## Si dangling bond (backed by three Si) with added OH near the interface of nitrided SiO2 on Si(001), depth in Si = 1.4 Å, relative to interface 1
HISS results
remark: one site in one model; the site was built around H, so may be tight; a lower structure may be missing; not checked against measurements
passivation reaction energy (negative if exothermic) exchanging atoms with O2 molecules and H2 molecules (Fermi level at mid-gap of Si): -4.49 eV
passivation reaction energy (negative if exothermic) from H2O, releasing 1/2 H2 (Fermi level at mid-gap of Si): -1.73 eV